Crystal & Symmetry & System & Theory & Remark & Result \\
\hline
Cs2Te3 & Cmc21 & - & HSE06+SOC & - & Seebeck coefficient S of the undoped material at 600 K -678 μV/K; Seebeck coefficient S of the undoped material at 900 K -499 μV/K \\
La2MgGeO6 & R-3 & at 300 K & r2SCAN & - & phonon frequency at which cumulative κ_lat reaches 50% of the total 84 1/cm; phonon frequency at which cumulative κ_lat reaches 90% of the total 431 1/cm \\
Fe3Ni4 & Immm & - & r2SCAN & - & percentage change in lattice constant a for a volume change of 1% 0.35; Δb/b (%) per 1% ΔV/V 0.25; percent change in lattice parameter c per 1% change in volume 0.41 \\
Mn3SiO4F2 & Pnma & - & r2SCAN+U & - & dNN(Si–O) 1.62 Å; dNN(Mn–O) 2.08 Å; dNN(Mn–F) 2.12 Å \\
HfCuGe2 & P4/nmm & - & r2SCAN & - & electron-phonon resistivity at 300 K 21.0 μΩ-cm \\
Sr4BiNTe & I4mm & holes & r2SCAN+SOC & The undoped crystal's own electrons and holes change the coefficient by 10 μV/K or more up to 10¹⁸ per cm³ at 900 K, and the second set's often at heavier doping and lower temperature too. Those values hang on the gap, and on giving electrons and holes the same relaxation time. r2SCAN usually makes a gap too narrow. HSE06 gives these bands a gap of 0.94 eV & thermopower at 900 K for a doping level of 1e+18 cm⁻³ 282 μV/K; thermopower at 900 K for a doping level of 1e+19 cm⁻³ 405 μV/K; thermopower at 900 K for a doping level of 1e+20 cm⁻³ 229 μV/K; thermopower at 900 K for a doping level of 1e+21 cm⁻³ 107 μV/K \\
CsK2PdF5 & P4/mbm & - & r2SCAN & - & highest polar longitudinal optical phonon frequency 570 1/cm \\
cinnabar-type HgO & - & - & r2SCAN+SOC & - & conductivity-to-relaxation-time ratio (undoped, a direction, 900 K) 0.00073 ×10¹⁸ per Ω m s; ratio of c-axis electrical conductivity to relaxation time at 900 K without doping 0.0018 ×10¹⁸ per Ω m s \\
PtTi3S8 & R-3m & - & HSE06+SOC & - & Seebeck coefficient S of the undoped material at 600 K 149 μV/K; Seebeck coefficient S of the undoped material at 900 K 106 μV/K \\
AgGaGeSe4 & I-4 & conduction electrons & HSE06+SOC & - & peak τ-scaled power factor σS²/τ at 300 K under the constraint abs(S) ≥ 100 μV K⁻¹ 1.9 ×10¹⁰ W/(m K² s); peak τ-scaled power factor σS²/τ at 600 K under the constraint abs(S) ≥ 100 μV K⁻¹ 19 ×10¹⁰ W/(m K² s) \\
LaMg2VN4 & Pmn21 & - & r2SCAN & - & ω_max 849 1/cm; highest LO phonon frequency at Γ 849 1/cm; phonon band center 388 1/cm; first-moment Debye temperature 744 K; widest gap in the phonon density of states 62 1/cm; zero-point energy 72.1 meV atom⁻¹ \\
Ag2BeSnS4 & I-42m & - & r2SCAN & - & electronic part of the relative permittivity (εel) 6.65; ionic dielectric constant 2.83; refraction index 2.58; birefringence δ 0.057; optical reflectivity at photon energies below Eg 0.195; αel 26.4 Å³ per formula unit \\